Compound & Space group & Method & Remark & Result \\
\hline
MgTi$_2$(PO$_4$)$_3$ & R$\bar{3}$c & r²SCAN+U & - & elastic constant C$_{11}$ 250 GPa; elastic constant C$_{12}$ 112 GPa; elastic constant C$_{13}$ 83.2 GPa; elastic constant C$_{33}$ 188 GPa; elastic constant C$_{44}$ 61.4 GPa; elastic constant C$_{14}$ -2.4 GPa \\
Cs$_5$FeO$_4$ & P2$_1$/c & r²SCAN+U+rVV10 & - & elastic constant C$_{11}$ 30.9 GPa; elastic constant C$_{12}$ 21.6 GPa; elastic constant C$_{13}$ 18.6 GPa; elastic constant C$_{22}$ 45.2 GPa; elastic constant C$_{23}$ 19.8 GPa; elastic constant C$_{33}$ 55.4 GPa \\
NaCo(SO4)F·2H2O & #11 & r²SCAN+U & - & elastic constant C$_{44}$ 20.4 GPa; elastic constant C$_{55}$ 23.4 GPa; elastic constant C$_{66}$ 21.2 GPa; elastic constant C$_{15}$ -12.5 GPa; elastic constant C$_{25}$ -10.0 GPa; elastic constant C$_{35}$ -8.9 GPa \\
La$_3$YO$_6$ & Ia$\bar{3}$ & r²SCAN & - & elastic constant C$_{11}$ 174 GPa; elastic constant C$_{12}$ 96.6 GPa; elastic constant C$_{44}$ 51.3 GPa \\
Th$_7$Ru$_3$ & P6$_3$mc & r²SCAN & - & elastic constant C$_{11}$ 116 GPa; elastic constant C$_{12}$ 68.1 GPa; elastic constant C$_{13}$ 56.0 GPa; elastic constant C$_{33}$ 109 GPa; elastic constant C$_{44}$ 21.4 GPa \\
VRuB$_2$ & Pmc2$_1$ & r²SCAN & - & elastic constant C$_{44}$ 89.2 GPa; elastic constant C$_{55}$ 221 GPa; elastic constant C$_{66}$ 207 GPa \\
Fe$_8$Ge & I4/mmm & r²SCAN & elastically unstable & elastic constant C$_{11}$ 286 GPa; elastic constant C$_{12}$ 74.7 GPa; elastic constant C$_{13}$ 114 GPa; elastic constant C$_{33}$ 234 GPa; elastic constant C$_{44}$ 46.0 GPa; elastic constant C$_{66}$ -35.1 GPa \\
Fe$_3$Pd$_3$Pt$_2$ & Cmmm & r²SCAN & - & elastic constant C$_{44}$ 92.7 GPa; elastic constant C$_{55}$ 108 GPa; elastic constant C$_{66}$ 98.4 GPa \\
Gd3CoNi & C2/m & r²SCAN & - & elastic constant C$_{44}$ 27.1 GPa; elastic constant C$_{55}$ 15.3 GPa; elastic constant C$_{66}$ 24.6 GPa; elastic constant C$_{15}$ 8.5 GPa; elastic constant C$_{25}$ 7.3 GPa; elastic constant C$_{35}$ 0.1 GPa \\
Co4Ni3Pd & C2/m & r²SCAN & - & elastic constant C$_{11}$ 391 GPa; elastic constant C$_{12}$ 126 GPa; elastic constant C$_{13}$ 120 GPa; elastic constant C$_{22}$ 374 GPa; elastic constant C$_{23}$ 139 GPa; elastic constant C$_{33}$ 364 GPa \\
C$_{24}$H$_{24}$N$_6$O$_8$S$_2$Zn & P$\bar{1}$ & r²SCAN+rVV10 & - & elastic constant C$_{45}$ -5.9 GPa; elastic constant C$_{46}$ 1.5 GPa; elastic constant C$_{56}$ -4.2 GPa \\
Sr4GaTaO8 & Cmmm & r²SCAN & - & elastic constant C$_{11}$ 226 GPa; elastic constant C$_{12}$ 93.3 GPa; elastic constant C$_{13}$ 69.4 GPa; elastic constant C$_{22}$ 244 GPa; elastic constant C$_{23}$ 91.7 GPa; elastic constant C$_{33}$ 225 GPa \\
MnRhVSe4 & P1 & r²SCAN & - & elastic constant C$_{44}$ 37.3 GPa; elastic constant C$_{55}$ 28.1 GPa; elastic constant C$_{66}$ 40.7 GPa; elastic constant C$_{14}$ 9.0 GPa; elastic constant C$_{15}$ -5.5 GPa; elastic constant C$_{16}$ -1.8 GPa \\
Cu$_5$Ag$_2$ & I4/mmm & r²SCAN & - & elastic constant C$_{11}$ 168 GPa; elastic constant C$_{12}$ 108 GPa; elastic constant C$_{13}$ 134 GPa; elastic constant C$_{33}$ 141 GPa; elastic constant C$_{44}$ 71.9 GPa; elastic constant C$_{66}$ 57.3 GPa \\
TaSeS & R3m & r²SCAN+rVV10 & - & elastic constant C$_{11}$ 186 GPa; elastic constant C$_{12}$ 58.6 GPa; elastic constant C$_{13}$ 8.1 GPa; elastic constant C$_{33}$ 49.8 GPa; elastic constant C$_{44}$ 13.4 GPa; elastic constant C$_{14}$ 3.8 GPa \\
CsVOF$_3$ & Pbam & r²SCAN+U & - & elastic constant C$_{11}$ 53.6 GPa; elastic constant C$_{12}$ 21.7 GPa; elastic constant C$_{13}$ 21.1 GPa; elastic constant C$_{22}$ 35.5 GPa; elastic constant C$_{23}$ 14.3 GPa; elastic constant C$_{33}$ 132 GPa \\
Ag$_3$Zn$_3$Ga$_2$ & C2/m & r²SCAN & - & elastic constant C$_{44}$ 37.3 GPa; elastic constant C$_{55}$ 15.6 GPa; elastic constant C$_{66}$ 31.2 GPa; elastic constant C$_{15}$ -4.1 GPa; elastic constant C$_{25}$ -1.3 GPa; elastic constant C$_{35}$ -8.1 GPa \\
Lu$_2$ReC$_2$ & Pnma & r²SCAN & - & elastic constant C$_{44}$ 65.5 GPa; elastic constant C$_{55}$ 107 GPa; elastic constant C$_{66}$ 79.8 GPa \\
CrTa3(PO4)6 & R3 & r²SCAN+U & - & elastic constant C$_{15}$ -1.0 GPa \\
MoO$_3$-II & P2$_1$/m & r²SCAN+rVV10 & - & elastic constant C$_{44}$ 46.2 GPa; elastic constant C$_{55}$ 42.4 GPa; elastic constant C$_{66}$ 70.7 GPa; elastic constant C$_{15}$ -4.9 GPa; elastic constant C$_{25}$ 7.6 GPa; elastic constant C$_{35}$ 2.7 GPa \\
Sr4Mo3O10 & Immm & r²SCAN+U & - & elastic constant C$_{11}$ 388 GPa; elastic constant C$_{12}$ 70.1 GPa; elastic constant C$_{13}$ 89.5 GPa; elastic constant C$_{22}$ 286 GPa; elastic constant C$_{23}$ 101 GPa; elastic constant C$_{33}$ 272 GPa \\
CrNiRh$_6$ & P4/mmm & r²SCAN & - & elastic constant C$_{11}$ 373 GPa; elastic constant C$_{12}$ 179 GPa; elastic constant C$_{13}$ 175 GPa; elastic constant C$_{33}$ 373 GPa; elastic constant C$_{44}$ 176 GPa; elastic constant C$_{66}$ 180 GPa \\
SrCu$_2$F$_8$ & I$\bar{4}$ & r²SCAN & - & elastic constant C$_{11}$ 55.4 GPa; elastic constant C$_{12}$ 33.3 GPa; elastic constant C$_{13}$ 28.1 GPa; elastic constant C$_{33}$ 41.2 GPa; elastic constant C$_{44}$ 8.7 GPa; elastic constant C$_{66}$ 12.6 GPa \\
AgFeP$_2$O$_7$ & P2$_1$/c & r²SCAN+U & - & elastic constant C$_{46}$ -5.9 GPa \\
La$_2$BiInO$_7$ & Imma & r²SCAN & - & elastic constant C$_{11}$ 248 GPa; elastic constant C$_{12}$ 101 GPa; elastic constant C$_{13}$ 104 GPa; elastic constant C$_{22}$ 251 GPa; elastic constant C$_{23}$ 107 GPa; elastic constant C$_{33}$ 237 GPa \\
CaFePdGe$_2$ & I$\bar{4}$m2 & r²SCAN & - & elastic constant C$_{11}$ 150 GPa; elastic constant C$_{12}$ 46.5 GPa; elastic constant C$_{13}$ 69.6 GPa; elastic constant C$_{33}$ 150 GPa; elastic constant C$_{44}$ 43.6 GPa; elastic constant C$_{66}$ 38.4 GPa \\
Sr$_2$Pd$_3$P$_3$ & Immm & r²SCAN & - & elastic constant C$_{44}$ 47.4 GPa; elastic constant C$_{55}$ 57.6 GPa; elastic constant C$_{66}$ 45.4 GPa \\
Ti$_2$Pd$_3$Au$_2$ & C2/m & r²SCAN & - & elastic constant C$_{11}$ 236 GPa; elastic constant C$_{12}$ 158 GPa; elastic constant C$_{13}$ 109 GPa; elastic constant C$_{22}$ 218 GPa; elastic constant C$_{23}$ 131 GPa; elastic constant C$_{33}$ 259 GPa \\
TlInSiS$_4$ & Pnma & r²SCAN+rVV10 & elastically unstable & elastic constant C$_{44}$ 1.5 GPa; elastic constant C$_{55}$ 10.8 GPa; elastic constant C$_{66}$ -0.7 GPa \\
Ti4Ga5Al & P4/m & r²SCAN & - & elastic constant C$_{11}$ 212 GPa; elastic constant C$_{12}$ 63.4 GPa; elastic constant C$_{13}$ 81.1 GPa; elastic constant C$_{33}$ 206 GPa; elastic constant C$_{44}$ 108 GPa; elastic constant C$_{66}$ 68.6 GPa \\
NaTi2Cl6 & C2/m & r²SCAN+U & - & elastic constant C$_{11}$ 56.5 GPa; elastic constant C$_{12}$ 20.9 GPa; elastic constant C$_{13}$ 15.6 GPa; elastic constant C$_{22}$ 59.2 GPa; elastic constant C$_{23}$ 15.3 GPa; elastic constant C$_{33}$ 28.7 GPa \\
ZnIn$_8$Bi$_2$ & Immm & r²SCAN & - & elastic constant C$_{11}$ 51.7 GPa; elastic constant C$_{12}$ 31.0 GPa; elastic constant C$_{13}$ 38.1 GPa; elastic constant C$_{22}$ 46.2 GPa; elastic constant C$_{23}$ 31.6 GPa; elastic constant C$_{33}$ 56.5 GPa \\